Calculated properties

Q: What does r²SCAN+rVV10 give for a-Si0.67Al0.33O0.937N0.599 (remark: a learned potential made the glass)?
A: The phonon heat capacity C_v(500 K) in the harmonic approximation is 0.978 kJ/(kg K) and the phonon heat capacity C_v(600 K) in the harmonic approximation is 1.04 kJ/(kg K).

Task: estimate the r²SCAN+rVV10 result for amorphous 28.2Bi2O3–6.4GeO2–65.4TeO2 (mol%) (remark: a learned potential made the glass).
Answer: phonon heat capacity C_v(500 K) in the harmonic approximation 0.335 kJ/(kg K) and phonon heat capacity C_v(600 K) in the harmonic approximation 0.344 kJ/(kg K)

Task: estimate the r²SCAN+rVV10 result for amorphous Sn70Ge30 oxide (remark: a learned potential made the glass).
Answer: phonon heat capacity C_v(100 K) in the harmonic approximation 0.167 kJ/(kg K), phonon heat capacity C_v(150 K) in the harmonic approximation 0.249 kJ/(kg K), phonon heat capacity C_v(200 K) in the harmonic approximation 0.315 kJ/(kg K), phonon heat capacity C_v(250 K) in the harmonic approximation 0.365 kJ/(kg K), phonon heat capacity C_v(300 K) in the harmonic approximation 0.402 kJ/(kg K) and phonon heat capacity C_v(400 K) in the harmonic approximation 0.452 kJ/(kg K)

Task: estimate the r²SCAN+rVV10 result for amorphous 68.4SiO2–23.7Al2O3–7.9B2O3 (mol%) (remark: a learned potential made the glass).
Answer: phonon heat capacity C_v(500 K) in the harmonic approximation 1.01 kJ/(kg K) and phonon heat capacity C_v(600 K) in the harmonic approximation 1.07 kJ/(kg K)

Task: estimate the r²SCAN+rVV10 result for amorphous 37.9In2O3–33.1ZnO–29ZrO2 (mol%) (remark: a learned potential made the glass).
Answer: phonon heat capacity C_v(500 K) in the harmonic approximation 0.464 kJ/(kg K) and phonon heat capacity C_v(600 K) in the harmonic approximation 0.477 kJ/(kg K)

Task: estimate the r²SCAN+rVV10 result for a-Hf0.62Y0.2Mg0.18O1.047N0.449 (remark: a learned potential made the glass).
Answer: phonon heat capacity C_v(100 K) in the harmonic approximation 0.129 kJ/(kg K), phonon heat capacity C_v(150 K) in the harmonic approximation 0.192 kJ/(kg K), phonon heat capacity C_v(200 K) in the harmonic approximation 0.242 kJ/(kg K), phonon heat capacity C_v(250 K) in the harmonic approximation 0.279 kJ/(kg K), phonon heat capacity C_v(300 K) in the harmonic approximation 0.306 kJ/(kg K) and phonon heat capacity C_v(400 K) in the harmonic approximation 0.339 kJ/(kg K)

Task: estimate the r²SCAN+rVV10 result for a-La0.95Sc0.05O1.11N0.26 (remark: a learned potential made the glass).
Answer: phonon heat capacity C_v(100 K) in the harmonic approximation 0.176 kJ/(kg K), phonon heat capacity C_v(150 K) in the harmonic approximation 0.242 kJ/(kg K), phonon heat capacity C_v(200 K) in the harmonic approximation 0.284 kJ/(kg K), phonon heat capacity C_v(250 K) in the harmonic approximation 0.311 kJ/(kg K), phonon heat capacity C_v(300 K) in the harmonic approximation 0.329 kJ/(kg K) and phonon heat capacity C_v(400 K) in the harmonic approximation 0.349 kJ/(kg K)

Q: What does r²SCAN+rVV10 give for amorphous 66.7SiO2–21.3Y2O3–12Al2O3 (mol%) (remark: a learned potential made the glass)?
A: The phonon heat capacity C_v(500 K) in the harmonic approximation is 0.754 kJ/(kg K) and the phonon heat capacity C_v(600 K) in the harmonic approximation is 0.794 kJ/(kg K).

Q: What does r2SCAN meta-GGA give for amorphous W70Si20P10 (remark: a learned potential made the glass)?
A: The phonon heat capacity C_v(500 K) in the harmonic approximation is 0.175 kJ/(kg K) and the phonon heat capacity C_v(600 K) in the harmonic approximation is 0.177 kJ/(kg K).

Task: estimate the r2SCAN meta-GGA result for amorphous Fe62P17Co14Ni7 alloy (remark: a learned potential made the glass; some cells are partly ordered).
Answer: phonon heat capacity C_v(100 K) in the harmonic approximation 0.250 kJ/(kg K), phonon heat capacity C_v(150 K) in the harmonic approximation 0.340 kJ/(kg K), phonon heat capacity C_v(200 K) in the harmonic approximation 0.389 kJ/(kg K), phonon heat capacity C_v(250 K) in the harmonic approximation 0.416 kJ/(kg K), phonon heat capacity C_v(300 K) in the harmonic approximation 0.433 kJ/(kg K) and phonon heat capacity C_v(400 K) in the harmonic approximation 0.450 kJ/(kg K)

Q: What does r²SCAN+rVV10 give for amorphous GeSe (remark: a learned potential made the glass)?
A: The phonon heat capacity C_v(500 K) in the harmonic approximation is 0.323 kJ/(kg K) and the phonon heat capacity C_v(600 K) in the harmonic approximation is 0.325 kJ/(kg K).

Task: estimate the r²SCAN+rVV10 result for amorphous Ti63Al24La13 oxide (remark: a learned potential made the glass).
Answer: phonon heat capacity C_v(100 K) in the harmonic approximation 0.214 kJ/(kg K), phonon heat capacity C_v(150 K) in the harmonic approximation 0.347 kJ/(kg K), phonon heat capacity C_v(200 K) in the harmonic approximation 0.456 kJ/(kg K), phonon heat capacity C_v(250 K) in the harmonic approximation 0.540 kJ/(kg K), phonon heat capacity C_v(300 K) in the harmonic approximation 0.603 kJ/(kg K) and phonon heat capacity C_v(400 K) in the harmonic approximation 0.684 kJ/(kg K)

Task: estimate the r²SCAN+rVV10 result for a-Al0.85Si0.15O0.63N0.63 (remark: a learned potential made the glass).
Answer: phonon heat capacity C_v(100 K) in the harmonic approximation 0.199 kJ/(kg K), phonon heat capacity C_v(150 K) in the harmonic approximation 0.368 kJ/(kg K), phonon heat capacity C_v(200 K) in the harmonic approximation 0.523 kJ/(kg K), phonon heat capacity C_v(250 K) in the harmonic approximation 0.654 kJ/(kg K), phonon heat capacity C_v(300 K) in the harmonic approximation 0.760 kJ/(kg K) and phonon heat capacity C_v(400 K) in the harmonic approximation 0.908 kJ/(kg K)

Q: What does r²SCAN+rVV10 give for amorphous Zn56Sn44 oxide (remark: a learned potential made the glass)?
A: The phonon heat capacity C_v(500 K) in the harmonic approximation is 0.492 kJ/(kg K) and the phonon heat capacity C_v(600 K) in the harmonic approximation is 0.507 kJ/(kg K).

Task: estimate the r²SCAN+rVV10 result for amorphous 46Ta2O5–54HfO2 (mol%) (remark: a learned potential made the glass).
Answer: phonon heat capacity C_v(100 K) in the harmonic approximation 0.123 kJ/(kg K), phonon heat capacity C_v(150 K) in the harmonic approximation 0.180 kJ/(kg K), phonon heat capacity C_v(200 K) in the harmonic approximation 0.224 kJ/(kg K), phonon heat capacity C_v(250 K) in the harmonic approximation 0.258 kJ/(kg K), phonon heat capacity C_v(300 K) in the harmonic approximation 0.283 kJ/(kg K) and phonon heat capacity C_v(400 K) in the harmonic approximation 0.316 kJ/(kg K)

Q: What does r²SCAN+rVV10 give for amorphous 60B2O3–21.8Al2O3–18.2BaO (mol%) (remark: a learned potential made the glass)?
A: The phonon heat capacity C_v(500 K) in the harmonic approximation is 0.910 kJ/(kg K) and the phonon heat capacity C_v(600 K) in the harmonic approximation is 0.977 kJ/(kg K).

Q: What does r²SCAN+rVV10 give for a-Si67H33 (density 2.074 g/cm³) (remark: a learned potential made the glass)?
A: The phonon heat capacity C_v(500 K) in the harmonic approximation is 1.03 kJ/(kg K) and the phonon heat capacity C_v(600 K) in the harmonic approximation is 1.08 kJ/(kg K).

Q: What does r2SCAN meta-GGA give for amorphous W40Ni25P25Si10 alloy (remark: a learned potential made the glass)?
A: The phonon heat capacity C_v(500 K) in the harmonic approximation is 0.243 kJ/(kg K) and the phonon heat capacity C_v(600 K) in the harmonic approximation is 0.245 kJ/(kg K).

Q: What does r²SCAN+rVV10 give for amorphous As9Se51Te40 (remark: a learned potential made the glass)?
A: The phonon heat capacity C_v(500 K) in the harmonic approximation is 0.251 kJ/(kg K) and the phonon heat capacity C_v(600 K) in the harmonic approximation is 0.252 kJ/(kg K).

Q: What does r²SCAN+rVV10 give for a-Si36N34H30 (density 2.530 g/cm³) (remark: a learned potential made the glass)?
A: The phonon heat capacity C_v(100 K) in the harmonic approximation is 0.205 kJ/(kg K), the phonon heat capacity C_v(150 K) in the harmonic approximation is 0.368 kJ/(kg K), the phonon heat capacity C_v(200 K) in the harmonic approximation is 0.524 kJ/(kg K), the phonon heat capacity C_v(250 K) in the harmonic approximation is 0.668 kJ/(kg K), the phonon heat capacity C_v(300 K) in the harmonic approximation is 0.794 kJ/(kg K) and the phonon heat capacity C_v(400 K) in the harmonic approximation is 0.993 kJ/(kg K).

Task: estimate the r²SCAN+rVV10 result for amorphous 23.4Al2O3–22.6La2O3–36.5SiO2–17.5ZrO2 (mol%) (remark: a learned potential made the glass).
Answer: phonon heat capacity C_v(100 K) in the harmonic approximation 0.197 kJ/(kg K), phonon heat capacity C_v(150 K) in the harmonic approximation 0.296 kJ/(kg K), phonon heat capacity C_v(200 K) in the harmonic approximation 0.375 kJ/(kg K), phonon heat capacity C_v(250 K) in the harmonic approximation 0.437 kJ/(kg K), phonon heat capacity C_v(300 K) in the harmonic approximation 0.485 kJ/(kg K) and phonon heat capacity C_v(400 K) in the harmonic approximation 0.552 kJ/(kg K)

Task: estimate the r²SCAN+rVV10 result for amorphous 32.4ZnO–31.3SnO2–24.6ZrO2–11.7Al2O3 (mol%) (remark: a learned potential made the glass).
Answer: phonon heat capacity C_v(500 K) in the harmonic approximation 0.556 kJ/(kg K) and phonon heat capacity C_v(600 K) in the harmonic approximation 0.576 kJ/(kg K)

Q: What does r²SCAN+rVV10 give for a-Al0.65Si0.35O0.67N0.67 (remark: a learned potential made the glass)?
A: The phonon heat capacity C_v(500 K) in the harmonic approximation is 0.990 kJ/(kg K) and the phonon heat capacity C_v(600 K) in the harmonic approximation is 1.05 kJ/(kg K).

Q: What does r²SCAN+rVV10 give for amorphous Si64B36 oxynitride with 64% N (remark: a learned potential made the glass)?
A: The phonon heat capacity C_v(500 K) in the harmonic approximation is 1.04 kJ/(kg K) and the phonon heat capacity C_v(600 K) in the harmonic approximation is 1.13 kJ/(kg K).